According to r2SCAN+rVV10, Y2PtP2S [#71] (ISPIN = 1) has a density of 6.26 g/cm³ and a cohesive energy of 5.58 eV/atom.

According to DFT-r2SCAN, the (10-11) surface of Na3VO4·3H2O [#146] has a surface energy of 0.55 J/m2.

At the DFT-HSE06 level, Fe3ReO8 [#1] shows a volume of 16.7 Å³/atom.

At the DFT-r2SCAN level, the (100) surface of ZnThO3 [#62] shows an ionization energy of 5.48 eV.

According to r2SCAN+U, Ni2CoMoO6 [#33] has a volume of 10.8 Å³/atom.

At the DFT-r2SCAN level, Ti2Zn3Si [Cmmm] shows a computed band gap of 0.00 eV.

At the r2SCAN+rVV10 level, WOSe [Pmm2] shows a net magnetic moment of 0.00 μB/atom.

At the r2SCAN+U level, RuV2O5 [#2] shows a volume of 10.4 Å³/atom.

According to DFT-r2SCAN, Sc3Al5O12 [Ia-3d] has a formation energy of -3.49 eV/atom.

According to r2SCAN+rVV10, the (001) surface of copper disulphide [#113] has a surface energy of 0.24 J/m2.

At the DFT-r2SCAN level, CuAlSi2N4 [I-4] shows a net magnetic moment of 0.00 μB/atom.

According to DFT-r2SCAN, Mn3AlC [#221] has a bulk modulus of 116 GPa.

At the DFT-PBEsol level, MnCo3 [P63/mmc] shows a shear modulus of 134 GPa and a Young's modulus of 335 GPa.

According to DFT-r2SCAN, Mg2ZnTe3 [#36] has a volume of 32.0 Å³/atom.

According to r2SCAN+DMFT at 600 K with a fixed double counting, Nb2MnAl5 [#129] (double counting: fixed, bands: r2scan, kelvin: 600) has a magnetic ions' share of the states at the poorer edge of the gap by DMFT, taken as 0 if there is no gap or a wide band sets it of 0.00 %.

At the DFT-r2SCAN level, Fe2Ga3 [#164] shows a bulk modulus of 108 GPa.

According to DFT-HSE06, Ge [P43212] has a net magnetic moment of 0.00 μB/atom.

At the DFT-r2SCAN level, Fe6TeO12 [R-3] shows a twist of the spin spiral of 304 ° per nm, a period of the spin spiral of 12 Å and an angle from collinear of the spiral's nearest spins that turn of 81 °.

According to DFT-HSE06, Cs2ErInBr2Cl4 [P4/mnc] (remark: 4f levels left out) has a computed least direct gap of 4.16 eV and a computed band gap with spin-orbit coupling of 4.06 eV.

At the DFT-r2SCAN level, AgInGe2As4 [#82] shows a formation energy of -0.09 eV/atom.

At the DFT-r2SCAN level, FeCoNi2B2 [#42] shows an energy above competing phases of 50 meV/atom and a states at Fermi level of 0.58 per eV per atom.

At the DFT-r2SCAN level, LuGaO [#131] shows a density of 8.63 g/cm³, an energy above competing phases of 182 meV/atom, a cohesive energy of 5.52 eV/atom and a states at Fermi level of 0.24 per eV per atom.

According to r2SCAN+U, Co2Fe6VO8(PO4)3 [#1] (remark: not an altermagnet) has a spin polarisation of a current along its best direction of 0.00 %, a largest altermagnetic splitting of 0.00 eV and a mean altermagnetic splitting of 0.000 eV.

At the DFT-HSE06 level, Re3Se4F [#12] shows a computed least direct gap of 2.26 eV and a computed band gap with spin-orbit coupling of 2.03 eV.